According to harmonic transition-state theory on r2SCAN+rVV10//rev-vdW-DF2, the SiHOC(CH3)(CHC(CH3)(O))* → acac* + SiH* step on ScSi(010) (Sc/Si termination, axes c < a < b) (acac: acetylacetonate) (remark: the same calculation in rev-vdW-DF2 missed its lab check on barriers) has a base-10 logarithm of the forward reaction rate constant in s⁻¹ at 200 °C of 8.9, a base-10 logarithm of the forward reaction rate constant in s⁻¹ at 300 °C of 9.7, a base-10 logarithm of the forward reaction rate constant in s⁻¹ at 400 °C of 10.2 and a base-10 logarithm of the per-site reverse rate constant in s⁻¹ at 300 °C and unit coverages of 2.0.

At the r2SCAN level, an In atom (bonded to 6 O at 2.06 to 2.34 Å) in In-Ga-Zn oxide (amorphous, 1:2:1 metal atomic ratio) (defect-free, quenched sample 7) (remark: such values missed their lab check, which had only other elements; a learned potential made the glass) shows a ¹¹⁵In NMR quadrupolar coupling parameter C_Q of 218 MHz and an electric field gradient asymmetry parameter of 0.79.

At the PBEsol ΔSCF on r2SCAN geometries level, the (Ti(Si) + V(N)) complex in beta-silicon nitride (P63/m) (charge +3, on the N site with 3 Si at 1.73 Å, atom: N with 2 Si at 1.73 Å and 1 Ti at 1.86 Å, 1.9 Å from the defect) (remark: such values missed their lab check) shows a nitrogen 1s core-electron binding energy minus its value at the same site in the defect-free lattice of 0.99 eV and a N 1s binding energy minus its site-averaged value in the defect-free lattice of 1.08 eV.

At the r2SCAN+rVV10 level, a freestanding Hf0.5Zr0.5O2 membrane with (010) faces and 6 cation layers, derived from the antipolar orthorhombic Pbca polymorph (indexed on a 10.0 × 5.2 × 5.1 Å cell, Hf and Zr in alternate planes, at +1.5% biaxial strain, bare) (remark: not checked against measurements; it may have no barrier to the lower form; only metastable) shows a specific surface energy (mean of both faces, relative to the equally strained crystal) of 1.9 J m⁻², an energy relative to the unstrained bulk monoclinic (P21/c) phase of 567.7 meV per cation, a ΔE above the lowest-energy configuration found for the same film of 40 meV per cation and an absolute vacuum-level difference between the two surfaces of 0.04 eV.